DFT results

Ag at the Σ5 (310)[001] symmetric tilt grain boundary in fcc Rh, substituting for Rh 0.6 Å from the boundary plane, one solute atom per 0.91 nm² by DFT-r2SCAN (remark: this method missed its lab check) → E_seg relative to a substitutional site in bulk Rh (negative if bound) -0.29 eV